Computed values

GAM run on MgSc2RuC [No. 123], neutral magnesium self-interstitial (Mg_i), 30-atom supercell, elemental reference states (remark: doubtful: it includes the strain energy of another functional's geometry) finished: formation energy E_f = 5.9 eV